We ran HSE06 on WIr$_{2}$Ga in P4/mmm, tetragonal and found that its N(E) within ~0.2 eV of E$_{F}$ is 0.249 states/eV per atom and its avg. Fermi velocity v$_{F}$ is 8.726 10⁵ m/s.